Simulation summary

* Heusler TiCo2Al, Zr_{Ti}, 1/8 substitution: PBEsol lattice constant a 5.793 Å, mean distance from the doped site to its 8 nearest neighbours 2.565 Å, change in volume per atom 1.631 %
* rhombohedral GaSnTe (R-3m, #166), isolated sheet, 2-layer stack: LDA density of states within about 0.2 eV of the Fermi level 0.121 states/eV per atom
* monoclinic Ga4Al4N7P (Cm, #8), neutral V_{Ga} (site 2 of 4), 32-atom simulation cell: r2SCAN (remark: doubtful: the moment doesn't fit the electron count, so bands are partly filled on this k-mesh) net spin moment of the cell 2 μB, largest spin moment on one atom 0.524 μB
* monoclinic PtNiAl3 (P21/m, #11): LDA density of states within about 0.4 eV of the Fermi level 0.231 states/eV per atom
* tetragonal CdZn2SSe2 (I-4m2, #119): PBEsol elastic constant C13 54.44 GPa, elastic constant C33 86.43 GPa, elastic constant C44 31.64 GPa, Poisson's ratio (Hill average) 0.334, longitudinal speed of sound in a polycrystal 4.289 km/s, transverse speed of sound in a polycrystal 2.140 km/s
* Cs2NaScH6 (Fm-3m), (110) surface, 6.3 Å film: WC calculated band gap 2.9 eV
* orthorhombic MgH2OCl2(001) surface (Pnma, #62), 16.9 Å slab: PBEsol+D3(BJ) ionization potential 5.4 eV
* orthorhombic SrMgSn(001) surface (Pnma, #62), 8.7 Å slab: PBEsol surface energy 0.7 J/m²